r2SCAN ΔSCF on r2SCAN+rVV10 geometries predicts that a surface Ga atom (bonded to 5 O, and to O of the adsorbate; 1.7 Å below the adsorbate-free surface's top heavy atom) beside the adsorbed product of the step O-H* + AlMe2(OiPr) → O-AlMe(OiPr)* + CH4 on (010)-oriented β-Ga2O3 with a hydroxylated surface (terminal OH: 5.8 × 10¹⁴ cm⁻², bridging OH: 5.8 × 10¹⁴ cm⁻²) (adsorbed at an areal density of 0.73/nm²) (remark: its lab check passed, but had no case like this; its calibration, in a metal, may not carry over; the product may have lower forms) has a Ga 2p3/2 binding energy (referenced to the vacuum level of the adsorbate-free surface, calibrated to one measured line) of 1122.53 eV. HSE06 ΔSCF on r2SCAN+rVV10 geometries predicts that a surface Ga atom (bonded to 3 As, and to O of the adsorbate; 0.5 Å below the adsorbate-free surface's top heavy atom) beside intact adsorbed HCOOH on pristine GaAs(110) (adsorbed at an areal density of 0.74/nm²) (remark: its lab check passed, but had no case like this; its calibration, in a metal, may not carry over) has a Ga 2p3/2 binding energy (referenced to the vacuum level of the adsorbate-free surface, calibrated to one measured line) of 1122.06 eV.